Calculated properties

H-terminated Si(001)-(2×1) under +1.5% biaxial strain, neutral Bi atom on Si's site, A = 2.44 nm² per surface cell
functional: rev-vdW-DF2//r2SCAN+rVV10
remark: r2SCAN+rVV10 missed its lab check
E(layer 6) − E(layer 9): -0.01 eV
E_seg from the 9th to the 1st (top) atomic layer with that site's H going to the gas as ½ H2, negative if favorable: -1.66 eV